At the ωB97M-V//ωB97X-D3(BJ) level, the gas-phase reaction of VOCl3 with SiH3N(CH3)2 to give VO(N(CH3)2)Cl2 and SiH3Cl shows a ratio of the Eckart tunneling-corrected to the uncorrected rate constant for the highest TS at 100 °C of 1, a ratio of the Eckart tunneling-corrected to the uncorrected rate constant for the highest TS at 200 °C of 1, a ratio of the Eckart tunneling-corrected to the uncorrected rate constant for the highest TS at 300 °C of 1 and a ratio of the Eckart tunneling-corrected to the uncorrected rate constant for the highest TS at 400 °C of 1.

At the ωB97M-V//ωB97X-D3(BJ) level, the protolytic ligand substitution of PtCl2(CO)2(g) with CH3C(O)OH(g) that produces Pt(CH3C(O)O)Cl(CO)2(g) and releases HCl(g) shows a ratio of the Eckart tunneling-corrected to the uncorrected rate constant for the highest TS at 100 °C of 1, a ratio of the Eckart tunneling-corrected to the uncorrected rate constant for the highest TS at 200 °C of 1, a ratio of the Eckart tunneling-corrected to the uncorrected rate constant for the highest TS at 300 °C of 1 and a ratio of the Eckart tunneling-corrected to the uncorrected rate constant for the highest TS at 400 °C of 1.

At the ωB97M-V//ωB97X-D3(BJ) (ωB97X-V for some structures) level, the ligand-exchange pathway from MoCl4 + Al(C2H5)3 to Mo(C2H5)Cl3 + Al(C2H5)2Cl in the gas phase shows a ratio of the Eckart tunneling-corrected to the uncorrected rate constant for the highest TS at 100 °C of 1, a ratio of the Eckart tunneling-corrected to the uncorrected rate constant for the highest TS at 200 °C of 1, a ratio of the Eckart tunneling-corrected to the uncorrected rate constant for the highest TS at 300 °C of 1 and a ratio of the Eckart tunneling-corrected to the uncorrected rate constant for the highest TS at 400 °C of 1.

According to ωB97M-V//ωB97X-D3(BJ), the gas-phase reaction IrF5I + HI → IrF4I2 + HF has a ratio of the Eckart tunneling-corrected to the uncorrected rate constant for the highest TS at 100 °C of 1, a ratio of the Eckart tunneling-corrected to the uncorrected rate constant for the highest TS at 200 °C of 1, a ratio of the Eckart tunneling-corrected to the uncorrected rate constant for the highest TS at 300 °C of 1 and a ratio of the Eckart tunneling-corrected to the uncorrected rate constant for the highest TS at 400 °C of 1.

According to ωB97M-V//ωB97X-D3(BJ), the gas-phase ligand exchange MoH(O)2Br + SiH4 → MoH2(O)2 + SiH3Br has a ratio of the Eckart tunneling-corrected to the uncorrected rate constant for the highest TS at 100 °C of 1, a ratio of the Eckart tunneling-corrected to the uncorrected rate constant for the highest TS at 200 °C of 1, a ratio of the Eckart tunneling-corrected to the uncorrected rate constant for the highest TS at 300 °C of 1 and a ratio of the Eckart tunneling-corrected to the uncorrected rate constant for the highest TS at 400 °C of 1.

At the ωB97M-V//ωB97X-D3(BJ) level, the gas-phase oxidative addition Cu(hfac) + N2H4 → Cu(hfac)(NH2)2 (hfac: hexafluoroacetylacetonate) (remark: spin-contaminated) shows a ratio of the Eckart tunneling-corrected to the uncorrected rate constant for the highest TS at 100 °C of 1.3, a ratio of the Eckart tunneling-corrected to the uncorrected rate constant for the highest TS at 200 °C of 1.2, a ratio of the Eckart tunneling-corrected to the uncorrected rate constant for the highest TS at 300 °C of 1.1 and a ratio of the Eckart tunneling-corrected to the uncorrected rate constant for the highest TS at 400 °C of 1.1.

According to ωB97M-V//ωB97X-D3(BJ), the gas-phase oxidative addition Pt(acac)2 + CH3CH2I → Pt(C2H5)(acac)2I (acac: acetylacetonate) has a ratio of the Eckart tunneling-corrected to the uncorrected rate constant for the highest TS at 100 °C of 1.1, a ratio of the Eckart tunneling-corrected to the uncorrected rate constant for the highest TS at 200 °C of 1, a ratio of the Eckart tunneling-corrected to the uncorrected rate constant for the highest TS at 300 °C of 1 and a ratio of the Eckart tunneling-corrected to the uncorrected rate constant for the highest TS at 400 °C of 1.

According to ωB97M-V//ωB97X-D3(BJ), the gas-phase protolysis ScCp2Cl + HCOOH → Sc(HCOO)CpCl + CpH has a ratio of the Eckart tunneling-corrected to the uncorrected rate constant for the highest TS at 100 °C of 1, a ratio of the Eckart tunneling-corrected to the uncorrected rate constant for the highest TS at 200 °C of 1, a ratio of the Eckart tunneling-corrected to the uncorrected rate constant for the highest TS at 300 °C of 1 and a ratio of the Eckart tunneling-corrected to the uncorrected rate constant for the highest TS at 400 °C of 1.

At the ωB97M-V//ωB97X-D3(BJ) level, gas-phase abstraction from Nb(CH3)3Cl2 by CH3 to form Nb(CH3)3Cl and CH3Cl shows a ratio of the Eckart tunneling-corrected to the uncorrected rate constant for the highest TS at 100 °C of 1.4, a ratio of the Eckart tunneling-corrected to the uncorrected rate constant for the highest TS at 200 °C of 1.2, a ratio of the Eckart tunneling-corrected to the uncorrected rate constant for the highest TS at 300 °C of 1.1 and a ratio of the Eckart tunneling-corrected to the uncorrected rate constant for the highest TS at 400 °C of 1.1.

According to ωB97M-V//ωB97X-D3(BJ), the gas-phase abstraction Ru(EtCp)(dmpd) + F → Ru(CH3C(CH2)CHC(CH2)CH2)(EtCp) + HF (dmpd: 2,4-dimethylpentadienyl) has a ratio of the Eckart tunneling-corrected to the uncorrected rate constant for the highest TS at 100 °C of 1, a ratio of the Eckart tunneling-corrected to the uncorrected rate constant for the highest TS at 200 °C of 1, a ratio of the Eckart tunneling-corrected to the uncorrected rate constant for the highest TS at 300 °C of 1 and a ratio of the Eckart tunneling-corrected to the uncorrected rate constant for the highest TS at 400 °C of 1.

According to ωB97M-V//ωB97X-D3(BJ), the gas-phase ligand exchange Sb(N(CH3)2)3 + Al(CH3)3 → Sb(N(CH3)2)2(CH3) + Al(N(CH3)2)(CH3)2 has a ratio of the Eckart tunneling-corrected to the uncorrected rate constant for the highest TS at 100 °C of 1, a ratio of the Eckart tunneling-corrected to the uncorrected rate constant for the highest TS at 200 °C of 1, a ratio of the Eckart tunneling-corrected to the uncorrected rate constant for the highest TS at 300 °C of 1 and a ratio of the Eckart tunneling-corrected to the uncorrected rate constant for the highest TS at 400 °C of 1.

At the ωB97M-V//ωB97X-D3(BJ) level, the gas-phase protolysis TaCl4F + HF → TaCl3F2 + HCl shows a ratio of the Eckart tunneling-corrected to the uncorrected rate constant for the highest TS at 100 °C of 1, a ratio of the Eckart tunneling-corrected to the uncorrected rate constant for the highest TS at 200 °C of 1, a ratio of the Eckart tunneling-corrected to the uncorrected rate constant for the highest TS at 300 °C of 1 and a ratio of the Eckart tunneling-corrected to the uncorrected rate constant for the highest TS at 400 °C of 1.

At the ωB97M-V//ωB97X-D3(BJ) level, the ligand-exchange pathway from GaH(CH3)2 + SiH4 to GaH2(CH3) + SiH3CH3 in the gas phase shows a ratio of the Eckart tunneling-corrected to the uncorrected rate constant for the highest TS at 100 °C of 1.1, a ratio of the Eckart tunneling-corrected to the uncorrected rate constant for the highest TS at 200 °C of 1.1, a ratio of the Eckart tunneling-corrected to the uncorrected rate constant for the highest TS at 300 °C of 1.1 and a ratio of the Eckart tunneling-corrected to the uncorrected rate constant for the highest TS at 400 °C of 1.

According to ωB97M-V//ωB97X-D3(BJ), the gas-phase abstraction Rh(EtCp)(chd) + CH3 → Rh(cyclo[CH2CHCHCHCHCH])(EtCp) + CH4 (chd: 1,3-cyclohexadiene) has a ratio of the Eckart tunneling-corrected to the uncorrected rate constant for the highest TS at 100 °C of 4.1, a ratio of the Eckart tunneling-corrected to the uncorrected rate constant for the highest TS at 200 °C of 2.3, a ratio of the Eckart tunneling-corrected to the uncorrected rate constant for the highest TS at 300 °C of 1.8 and a ratio of the Eckart tunneling-corrected to the uncorrected rate constant for the highest TS at 400 °C of 1.5.

At the ωB97M-V//ωB97X-D3(BJ) level, the gas-phase oxidative addition WCp2 + GeH4 → WH(GeH3)Cp2 (remark: spin-contaminated) shows an Eckart transmission coefficient at 100 °C for the highest-energy transition state of the singlet path of 1, an Eckart transmission coefficient at 200 °C for the highest-energy transition state of the singlet path of 1, an Eckart transmission coefficient at 300 °C for the highest-energy transition state of the singlet path of 1 and an Eckart transmission coefficient at 400 °C for the highest-energy transition state of the singlet path of 1.

According to ωB97M-V//ωB97X-D3(BJ), the gas-phase reaction Mo(CH3O)2F4 + CH3OH → Mo(CH3O)3F3 + HF has a ratio of the Eckart tunneling-corrected to the uncorrected rate constant for the highest TS at 100 °C of 1.1, a ratio of the Eckart tunneling-corrected to the uncorrected rate constant for the highest TS at 200 °C of 1, a ratio of the Eckart tunneling-corrected to the uncorrected rate constant for the highest TS at 300 °C of 1 and a ratio of the Eckart tunneling-corrected to the uncorrected rate constant for the highest TS at 400 °C of 1.

According to ωB97M-V//ωB97X-D3(BJ), the gas-phase abstraction Rh(C2H4)2(acac) + O → Rh(CH3C(O)CHC(CH2)O)(C2H4)2 + OH (acac: acetylacetonate) has a ratio of the Eckart tunneling-corrected to the uncorrected rate constant for the highest TS at 100 °C of 4.5, a ratio of the Eckart tunneling-corrected to the uncorrected rate constant for the highest TS at 200 °C of 2.6, a ratio of the Eckart tunneling-corrected to the uncorrected rate constant for the highest TS at 300 °C of 1.9 and a ratio of the Eckart tunneling-corrected to the uncorrected rate constant for the highest TS at 400 °C of 1.6.

According to ωB97M-V//ωB97X-D3(BJ), the gas-phase ligand exchange Pt(acac)2 + Al(CH3)2Cl → Pt(acac)Cl + Al(acac)(CH3)2 (acac: acetylacetonate) has a ratio of the Eckart tunneling-corrected to the uncorrected rate constant for the highest TS at 100 °C of 1, a ratio of the Eckart tunneling-corrected to the uncorrected rate constant for the highest TS at 200 °C of 1, a ratio of the Eckart tunneling-corrected to the uncorrected rate constant for the highest TS at 300 °C of 1 and a ratio of the Eckart tunneling-corrected to the uncorrected rate constant for the highest TS at 400 °C of 1.

According to ωB97M-V//ωB97X-D3(BJ), the protolytic ligand substitution of TaI5(g) with (CH3)2NNH2(g) that produces Ta(CH3N(CH3)NH)I4(g) and releases HI(g) has a ratio of the Eckart tunneling-corrected to the uncorrected rate constant for the highest TS at 100 °C of 1, a ratio of the Eckart tunneling-corrected to the uncorrected rate constant for the highest TS at 200 °C of 1, a ratio of the Eckart tunneling-corrected to the uncorrected rate constant for the highest TS at 300 °C of 1 and a ratio of the Eckart tunneling-corrected to the uncorrected rate constant for the highest TS at 400 °C of 1.

At the ωB97M-V//ωB97X-D3(BJ) level, the ligand-exchange pathway from MoI4 + Zn(C2H5)2 to Mo(C2H5)I3 + Zn(C2H5)I in the gas phase shows a ratio of the Eckart tunneling-corrected to the uncorrected rate constant for the highest TS at 100 °C of 1, a ratio of the Eckart tunneling-corrected to the uncorrected rate constant for the highest TS at 200 °C of 1, a ratio of the Eckart tunneling-corrected to the uncorrected rate constant for the highest TS at 300 °C of 1 and a ratio of the Eckart tunneling-corrected to the uncorrected rate constant for the highest TS at 400 °C of 1.

According to ωB97M-V//ωB97X-D3(BJ) (ωB97X-V for some structures), the ligand-exchange pathway from ReCl5 + BH3 to ReHCl4 + BH2Cl in the gas phase has a ratio of the Eckart tunneling-corrected to the uncorrected rate constant for the highest TS at 100 °C of 1, a ratio of the Eckart tunneling-corrected to the uncorrected rate constant for the highest TS at 200 °C of 1, a ratio of the Eckart tunneling-corrected to the uncorrected rate constant for the highest TS at 300 °C of 1 and a ratio of the Eckart tunneling-corrected to the uncorrected rate constant for the highest TS at 400 °C of 1.

According to ωB97M-V//ωB97X-D3(BJ), the gas-phase protolysis Pt(acac)2 + H2O2 → Pt(acac)(OOH) + Hacac (Hacac: acetylacetone (enol), acac: acetylacetonate) has a ratio of the Eckart tunneling-corrected to the uncorrected rate constant for the highest TS at 100 °C of 1, a ratio of the Eckart tunneling-corrected to the uncorrected rate constant for the highest TS at 200 °C of 1, a ratio of the Eckart tunneling-corrected to the uncorrected rate constant for the highest TS at 300 °C of 1 and a ratio of the Eckart tunneling-corrected to the uncorrected rate constant for the highest TS at 400 °C of 1.

At the ωB97M-V//ωB97X-D3(BJ) level, the ligand-exchange pathway from TiHI3 + SiH4 to TiH2I2 + SiH3I in the gas phase shows a ratio of the Eckart tunneling-corrected to the uncorrected rate constant for the highest TS at 100 °C of 1, a ratio of the Eckart tunneling-corrected to the uncorrected rate constant for the highest TS at 200 °C of 1, a ratio of the Eckart tunneling-corrected to the uncorrected rate constant for the highest TS at 300 °C of 1 and a ratio of the Eckart tunneling-corrected to the uncorrected rate constant for the highest TS at 400 °C of 1.

According to ωB97M-V//ωB97X-D3(BJ), gas-phase abstraction from Zn(C2H5)2 by NH2 to form Zn(C2H4)(C2H5) and NH3 has a ratio of the Eckart tunneling-corrected to the uncorrected rate constant for the highest TS at 100 °C of 1, a ratio of the Eckart tunneling-corrected to the uncorrected rate constant for the highest TS at 200 °C of 1, a ratio of the Eckart tunneling-corrected to the uncorrected rate constant for the highest TS at 300 °C of 1 and a ratio of the Eckart tunneling-corrected to the uncorrected rate constant for the highest TS at 400 °C of 1.

At the ωB97M-V//ωB97X-D3(BJ) level, the ligand-exchange pathway from MoOCl4 + GeH4 to MoH(O)Cl3 + GeH3Cl in the gas phase shows a ratio of the Eckart tunneling-corrected to the uncorrected rate constant for the highest TS at 100 °C of 1, a ratio of the Eckart tunneling-corrected to the uncorrected rate constant for the highest TS at 200 °C of 1, a ratio of the Eckart tunneling-corrected to the uncorrected rate constant for the highest TS at 300 °C of 1 and a ratio of the Eckart tunneling-corrected to the uncorrected rate constant for the highest TS at 400 °C of 1.

According to ωB97M-V//ωB97X-D3(BJ), the gas-phase protonolysis Ti(N(CH3)2)4 + H2O2 → Ti(N(CH3)2)3(OOH) + HN(CH3)2 has a ratio of the Eckart tunneling-corrected to the uncorrected rate constant for the highest TS at 100 °C of 1, a ratio of the Eckart tunneling-corrected to the uncorrected rate constant for the highest TS at 200 °C of 1, a ratio of the Eckart tunneling-corrected to the uncorrected rate constant for the highest TS at 300 °C of 1 and a ratio of the Eckart tunneling-corrected to the uncorrected rate constant for the highest TS at 400 °C of 1.

According to ωB97M-V//ωB97X-D3(BJ), the gas-phase ligand exchange TaH3I2 + SiH4 → TaH4I + SiH3I has a ratio of the Eckart tunneling-corrected to the uncorrected rate constant for the highest TS at 100 °C of 1, a ratio of the Eckart tunneling-corrected to the uncorrected rate constant for the highest TS at 200 °C of 1, a ratio of the Eckart tunneling-corrected to the uncorrected rate constant for the highest TS at 300 °C of 1 and a ratio of the Eckart tunneling-corrected to the uncorrected rate constant for the highest TS at 400 °C of 1.

At the ωB97M-V//ωB97X-D3(BJ) level, the gas-phase oxygen transfer MoBr4 + N2O → MoOBr4 + N2 (remark: spin-contaminated) shows an Eckart transmission coefficient at 100 °C for the highest-energy transition state of the singlet path of 2.7, an Eckart transmission coefficient at 200 °C for the highest-energy transition state of the singlet path of 1.8, an Eckart transmission coefficient at 300 °C for the highest-energy transition state of the singlet path of 1.5 and an Eckart transmission coefficient at 400 °C for the highest-energy transition state of the singlet path of 1.3.

At the ωB97M-V//ωB97X-D3(BJ) level, gas-phase abstraction from MoCl4 by SiCl3 to form MoCl3 and SiCl4 shows a ratio of the Eckart tunneling-corrected to the uncorrected rate constant for the highest TS at 100 °C of 1, a ratio of the Eckart tunneling-corrected to the uncorrected rate constant for the highest TS at 200 °C of 1, a ratio of the Eckart tunneling-corrected to the uncorrected rate constant for the highest TS at 300 °C of 1 and a ratio of the Eckart tunneling-corrected to the uncorrected rate constant for the highest TS at 400 °C of 1.

At the ωB97M-V//ωB97X-D3(BJ) level, the gas-phase protolysis Pt(MeCp)(CH3)3 + (CH3)3CNH2 → Pt((CH3)3CNH)(MeCp)(CH3)2 + CH4 shows a ratio of the Eckart tunneling-corrected to the uncorrected rate constant for the highest TS at 100 °C of 6.4, a ratio of the Eckart tunneling-corrected to the uncorrected rate constant for the highest TS at 200 °C of 2.7, a ratio of the Eckart tunneling-corrected to the uncorrected rate constant for the highest TS at 300 °C of 1.9 and a ratio of the Eckart tunneling-corrected to the uncorrected rate constant for the highest TS at 400 °C of 1.6.

At the ωB97M-V//ωB97X-D3(BJ) level, the gas-phase reaction In(CH3)2(OH) + H2O → In(CH3)(OH)2 + CH4 shows a ratio of the Eckart tunneling-corrected to the uncorrected rate constant for the highest TS at 100 °C of 4.8, a ratio of the Eckart tunneling-corrected to the uncorrected rate constant for the highest TS at 200 °C of 2.4, a ratio of the Eckart tunneling-corrected to the uncorrected rate constant for the highest TS at 300 °C of 1.8 and a ratio of the Eckart tunneling-corrected to the uncorrected rate constant for the highest TS at 400 °C of 1.5.

At the ωB97M-V//ωB97X-D3(BJ) (ωB97X-V for some structures) level, the gas-phase abstraction RuCl2(CO)3 + CH3 → RuCl(CO)3 + CH3Cl shows a ratio of the Eckart tunneling-corrected to the uncorrected rate constant for the highest TS at 100 °C of 1.3, a ratio of the Eckart tunneling-corrected to the uncorrected rate constant for the highest TS at 200 °C of 1.2, a ratio of the Eckart tunneling-corrected to the uncorrected rate constant for the highest TS at 300 °C of 1.1 and a ratio of the Eckart tunneling-corrected to the uncorrected rate constant for the highest TS at 400 °C of 1.1.